Computed values

1. ordered Sn0.5GeSi1.5N4 (C2, No. 5): r²SCAN calculated maximum gap around the Fermi energy 2.832 eV, calculated energy gap between occupied and unoccupied states 2.832 eV
2. ScCuTe2 (P3m1, No. 156): r²SCAN average volume per atom 26.0 Å3/atom
3. MnBi2Se2Te2 (R-3m, No. 166), sheet, 1L nanosheet: PW91 (remark: doubtful: it includes the strain energy of another functional's geometry) ΔHf -0.27 eV per atom
4. MnFe5 (P2/m): PET-OMat-S (machine-learned potential) average volume per atom 11.2 Å3/atom
5. RuCo5Al6 (P4/mmm, No. 123), Fe_Co center (site 1 of 3), 1 of 10 replaced: GGA-PBE energy of substitution 0.48 eV
6. LiBeAs (P4/nmm, No. 129), (0 0 1) surface plane, thickness t = 18.2 Å: PBE0@PBE ionization energy 3.80 eV
7. ordered Ge0.25Si0.75 (Pmn2_1, No. 31), Si_i[0] center, biaxially strained by +1.5% in the (001) plane, cell of 32 atoms: GGA-PBEsol largest host-atom relaxation distance 0.213 Å
8. MnNi2Si, (110) film, t ≈ 8 Å, outermost Mn atoms replaced with Fe: GGA-PBE net spin moment 0.96 Bohr magnetons per atom
9. Bi2S3, P_S center (3-fold site) in a sheet, x_P = 8.33%: PBE+D3(BJ) calculated maximum gap around the Fermi energy 0.890 eV, calculated energy gap between occupied and unoccupied states 0.000 eV
10. ordered Cd0.5Zn0.5S0.5Se0.5 (R3m, No. 160), (11-20) surface plane, thickness t = 12.0 Å: r²SCAN+D3(BJ) surface energy σ 0.42 J/m²
11. CSi3 (P3m1, No. 156), B_Si center (site 6 of 6), 1 of 24 replaced: GGA-PBE (remark: doubtful: the average over energy may be far from the value at the Fermi level itself, and can even change the other way) density of states N(E) averaged over approximately EF ± 0.4 eV 0.137 states/eV per atom
12. PtPdGeSi (Pmn2_1, No. 31), (1 0 0) surface plane, thickness t = 3.6 Å: GGA-PBE surface energy σ 0.92 J/m²